Computed values

When NaLiIn2O4 [I-4] is calculated with RPA@r²SCAN (remark: doubtful: the cell and its end members may not have kept one structure), the E_mix (ref. NaInO2 and LiInO2, both I-42d) is 34.64 meV per atom.